[PBEsol] Cr at the (11-23)[1-100] symmetric tilt grain boundary in hcp Ru, one solute atom per 0.83 nm² (remark: the same calculation in r2SCAN missed its lab check): ΔE_seg for the most stable segregation site, bulk Ru substitutional reference (negative = attractive) = 0.04 eV